First-principles data

[AM05] VHfZrNbO8 (space group I-4) (remark: doubtful: it includes the strain energy of another functional's geometry): energy of mixing from VHf2NbO8 and VZr2NbO8 in the I-4 structure = 0.427 meV/atom